{"compound": "Zr3Ni4Bi4", "space_group": "I-42m", "method": "r²SCAN", "bulk elastic modulus [GPa]": 104}
{"compound": "(C6H8N2)(C6I2F4)", "space_group": "P-1", "method": "r2SCAN+rVV10", "bulk elastic modulus [GPa]": 14}
{"compound": "ZrMnRu2", "space_group": "P4/mmm", "method": "r²SCAN", "bulk elastic modulus [GPa]": 191}
{"compound": "YSc2Ni2", "space_group": "Cmc2_1", "method": "r²SCAN", "bulk elastic modulus [GPa]": 83}
{"compound": "LaMg2Rh2", "space_group": "P4/mbm", "method": "r²SCAN", "bulk elastic modulus [GPa]": 90}
{"compound": "W5As4", "space_group": "I4/m", "method": "r²SCAN", "bulk elastic modulus [GPa]": 184}
{"compound": "Co3Se8", "space_group": "R-3", "method": "r²SCAN", "bulk elastic modulus [GPa]": 81}
{"compound": "Ag4NiF7", "space_group": "P-1", "method": "r2SCAN+U", "bulk elastic modulus [GPa]": 58}